Task: estimate the r2SCAN result for the trigonal Ba3 O2 S1(10$\bar{1}$2) surface (P$\bar{3}$m1, #164) (outermost layer Ba, subsurface O, from the bulk band edges).
Answer: electron affinity 1.55 eV

Task: estimate the r2SCAN result for the orthorhombic C1 Ca1 O5 Te1(010) surface (Pbca, #61) (outermost layer O, subsurface Ca, from the bulk band edges).
Answer: electron affinity 2.32 eV

Task: estimate the HSE06 result for the monoclinic Cu4 K2 Se9 Y4(001) surface (C2/m, #12) (outermost layer Cu, subsurface Se, from the bulk band edges).
Answer: electron affinity 3.73 eV

Task: estimate the HSE06 result for the (0001) surface of SrCaF4 (R-3m) (ending in F over Sr, from the bulk band edges).
Answer: electron affinity 0.23 eV

Task: estimate the r²SCAN+rVV10 result for the monoclinic Cl4 Nb1(20$\bar{1}$) surface (C2/m, #12) (outermost layer 3 Cl, subsurface Cl, from the bulk band edges).
Answer: electron affinity 5.48 eV

Task: estimate the r2SCAN result for the monoclinic Cs1 Dy1 Mo2 O8(10$\bar{1}$) surface (P2/c, #13) (outermost layer a half layer of O, subsurface O, from the bulk band edges) (remark: 4f levels left out).
Answer: electron affinity 3.79 eV

Task: estimate the r2SCAN result for the (101) surface of SrZnPF (P4/nmm) (ending in Sr over ZnF, from the bulk band edges).
Answer: electron affinity 1.51 eV

Task: estimate the HSE06 result for the alpha-Y$_{2}$Si$_{2}$O$_{7}$(001) surface (P$\bar{1}$, #2) (outermost layer O, subsurface 2 O, from the bulk band edges).
Answer: electron affinity 0.84 eV

Task: estimate the HSE06 result for the LuNiO$_{3}$ perovskite(001) surface (P2$_{1}$/c, #14) (outermost layer a half layer of O, subsurface LuO, from the bulk band edges).
Answer: electron affinity 5.45 eV

Q: What does r2SCAN give for the monoclinic ordered Ge$_{0.4375}$Si$_{0.5625}$(001) surface (Pm, #6) (outermost layer Ge$_{2}$Si$_{2}$, subsurface GeSi$_{3}$, Ge$_{3}$Si, GeSi$_{3}$, Ge$_{2}$Si$_{2}$ and GeSi$_{3}$, from the bulk band edges)?
A: The electron affinity is 4.39 eV.

Q: What does r2SCAN give for the (01-2) surface of Gd4Zr3O12 (P-1) (ending in 2 O over O, from the bulk band edges)?
A: The electron affinity is 1.95 eV.

Task: estimate the r2SCAN result for the monoclinic As4 Ca5 P4(110) surface (C2/m, #12) (outermost layer P, subsurface As, from the bulk band edges).
Answer: electron affinity 3.52 eV

Task: estimate the r²SCAN+rVV10 result for the tetragonal Cu2 Ge1 Mg1 Te4(001) surface (I$\bar{4}$2m, #121) (outermost layer a half layer of Cu, subsurface 2 Te, from the bulk band edges).
Answer: electron affinity 4.37 eV

Task: estimate the HSE06 result for the orthorhombic Cu1 O2 Sr1(111) surface (Cmcm, #63) (outermost layer O, subsurface Cu, from the bulk band edges).
Answer: electron affinity 1.41 eV

Q: What does HSE06 give for the tetragonal Ag1 Cd1 Cu1 Se4 Si1(103) surface (I$\bar{4}$, #82) (outermost layer Ag, subsurface Se, from the bulk band edges)?
A: The electron affinity is 4.37 eV.

Task: estimate the HSE06 result for the orthorhombic Ag2 S1 Se2 Sn1(100) surface (Cmc2$_{1}$, #36) (outermost layer Se, subsurface Ag, from the bulk band edges).
Answer: electron affinity 5.03 eV

Task: estimate the HSE06 result for the (100) surface of RbNdTa2O7 (P4/mmm) (ending in RbNdO2 over Ta2O5, from the bulk band edges) (remark: 4f levels left out).
Answer: electron affinity 1.73 eV

Task: estimate the r2SCAN result for the monoclinic Ga1 O4 V1(20$\bar{1}$) surface (C2/m, #12) (outermost layer O, subsurface V and O, from the bulk band edges).
Answer: electron affinity 4.28 eV

Task: estimate the r2SCAN result for the tetragonal Cu2 Ge1 Mg1 Se4(110) surface (I$\bar{4}$2m, #121) (outermost layer MgGeSe$_{2}$, subsurface Se, from the bulk band edges).
Answer: electron affinity 4.83 eV

Q: What does r²SCAN+U give for a (121) slab of orthorhombic perovskite CrLaO₃ (4 O termination above O, from the bulk band edges)?
A: The electron affinity is 2.56 eV.

Task: estimate the r2SCAN result for the monoclinic O1 Si2 Sr6(10$\bar{1}$) surface (P2$_{1}$/c, #14) (outermost layer Sr, subsurface Sr and Sr, from the bulk band edges).
Answer: electron affinity 1.68 eV

Task: estimate the r2SCAN result for the tetragonal Ag1 La1 O1 S1(001) surface (P4/nmm, #129) (outermost layer a half layer of Ag, subsurface S, from the bulk band edges).
Answer: electron affinity 3.58 eV

Task: estimate the r²SCAN+rVV10 result for the (101) surface of Ga4SnSb2Se (I-42m) (ending in Ga over Se, from the bulk band edges).
Answer: electron affinity 4.16 eV

Task: estimate the HSE06 result for the orthorhombic Ag2 Cd1 S2 Se2 Sn1(101) surface (Fmm2, #42) (outermost layer Se$_{2}$S, subsurface 2 Ag, from the bulk band edges).
Answer: electron affinity 5.25 eV